With r²SCAN, we obtain for LaPt2CuGa2 [Cmmm] an interband ε2 (3 eV) of 7.6 and an interband ε2 (5 eV) of 9.6.